First-principles data

1. monoclinic CaCuO2 [P21/c]: HSE06 largest sphere-integrated Cu moment magnitude 0.68 μ_B, largest sphere-integrated O moment magnitude 0.15 μ_B; vs experiment: CaCuO2 (P4/mmm): ordered moment 0.51 μB (for Cu)